Calculated properties

compound & space group & theory & calculated band gap [eV] \\
\hline
tetragonal AlK$_2$H$_5$ & P4/mmm & HSE12 & 3.60 \\
tetragonal Mg$_4$Sr & I4/m & WC & 0.00 \\